DFT results

Within r²SCAN + transition-state theory with r²SCAN vibrations, the Mo adatom on MoSi2(101) (C11b, Si termination) (unreconstructed surface, lowest-energy termination) (remark: this method missed its lab check on pure metals' adatoms; a lower path may exist; this ideal face wouldn't be stable in equilibrium; may not be converged with the cell's size) is found to have a log10 of the surface mass-transport diffusivity δD (cm³/s) at 100 °C across [010], stoichiometric crystal of -59.0, a log10 of the surface mass-transport diffusivity δD (cm³/s) at 300 °C across [010], stoichiometric crystal of -41.3 and a log10 of the surface mass-transport diffusivity δD (cm³/s) at 400 °C across [010], stoichiometric crystal of -36.3. Within r²SCAN + transition-state theory with r²SCAN vibrations, the W vacancy on Si-terminated C11b WSi2(112) (lowest-energy displacement pattern found for the top atoms in the termination's own unit cell) (remark: this method missed its lab check on pure metals' adatoms; its lowest form is Si vacancy plus W vacancy plus Si adatom; a lower path may exist; may depend on the cell's size; this form of the face wouldn't be stable in equilibrium; may not be converged with the cell's size; an unusually large prefactor, for which the harmonic approximation is untested) is found to have a log10 of the surface mass-transport diffusivity δD (cm³/s) at 100 °C across [11-1], stoichiometric crystal of -84.0, a log10 of the surface mass-transport diffusivity δD (cm³/s) at 300 °C across [11-1], stoichiometric crystal of -56.7 and a log10 of the surface mass-transport diffusivity δD (cm³/s) at 400 °C across [11-1], stoichiometric crystal of -49.2.